Calculated properties

* KNbCl6 (F-43m): revPBE (remark: doubtful) hole mass (harmonic mean over directions) 1.672 m_e